DFT results

formula & space group & case & theory & minimum Zn–O interatomic distance in charge state +2 [Å] & minimum Zn–O interatomic distance in charge state +1 [Å] \\
\hline
TiZrPb$_2$O$_6$ & R3m, rhombohedral & $\mathrm{Zn_{i}}$ & DD-RSH-CAM & 2.01 & 2.01 \\